DFT results

r²SCAN on r²SCAN+rVV10 geometries run on HfO2(-111) (monoclinic, fluorinated, F coverage 18.3 nm⁻²), surface Hf atom (bonded to 4 F and 4 O; 2.2 Å below the adsorbate-free surface's top heavy atom) beside intact adsorbed W(CO)6, coverage 0.76 per nm² (remark: the surface is metastable, as it has a lower form; a bond of the surface opens; less sure, as electrons probably drifted into a level that the hole pulls down) finished: Bader charge on core-ionised Hf, counting the hole's positive charge = 2.88 e